DFT results

## InGa2BSb4 [R3m]
hybrid DFT (HSE06) results
atomic volume: 28 Å³/atom

## MgRuGa [Pmmm], +2.4% isotropic strain within the (100) plane
SG4 results
atomic volume: 18 Å³/atom